r²SCAN on r²SCAN+rVV10 geometries gives a surface Ru atom (bonded to 9 Ru, and to O of the adsorbate; 1.2 Å below the adsorbate-free surface's top heavy atom) beside intact adsorbed (3-aminopropyl)triethoxysilane on Ru(0001), with a quarter layer of O in hcp hollows (2×2) (coverage 0.57 per nm²) a Q_Bader of Ru (ground state) of 0.10 e and a net Bader charge of the core-ionized ruthenium atom, core-hole charge included of -0.18 e.

r²SCAN on r²SCAN+rVV10 geometries gives a Ru atom (bonded to 7 C, and to N and Si of the surface) of intact adsorbed Ru(EtCp)2 on bare β-Si3N4(0001) (coverage 0.67 per nm²) (remark: the surface is metastable, as it has a lower form; partly dissociated, with a bond stretched by over 18%) a Q_Bader of Ru (ground state) of 0.42 e, a net Bader charge of the core-ionized ruthenium atom, core-hole charge included of 0.11 e and an increase in the adsorbate's Bader electron population with the core hole (an overestimate of the charge transfer) of 0.50.

r2SCAN meta-GGA gives vacancy-assisted Ru migration in niobium disilicide (NbSi2) [P6222] (on the Nb sublattice, in a pair with one Nb vacancy) a Bader charge of Ru in the lowest-energy configuration of -0.65 e, a m_Ru, lowest-energy state of 0 Bohr magnetons, a defect-induced volume change upon relaxation, lowest-energy state of -11.2 Å³, a nearest ruthenium-silicon separation in the lowest-energy state of 2.56 Å and a nearest ruthenium-niobium separation in the lowest-energy state of 3.21 Å.

r2SCAN meta-GGA gives Ru interstitial in a-MgAl2O4 (net charge +4, mean of per-cell minimum-energy sites) (remark: a learned potential made the glass) an atoms-in-molecules (AIM) charge on Ru of 1.76 e and a net spin moment of 1 Bohr magnetons.